First-principles data

Crystal  Space group  System  Method  Remark  Ω_rel [Å³]  Rate of change of formation energy with (001) in-plane biaxial tensile strain [meV/%]  dE_f/dε (uniaxial stress ∥ [100], tensile ε > 0) [meV/%]
θ-CuAl2  I4/mcm  S on Al's site  RPBE  not checked against measurements  0.9  48  15